First-principles data

RbP3 in I4/mcm | DFT (r2SCAN) | min. optical phonon freq. at Γ (imag. as negative): 20.87 cm⁻¹ | average high-frequency dielectric constant: 4.536 | directionally averaged long-wavelength refractive index: 2.130
ordered Mg0.5Hg0.5S in P-4m2, uniaxially strained by -3% along [100] | DFT (r2SCAN) | min. optical phonon freq. at Γ (imag. as negative): 46.81 cm⁻¹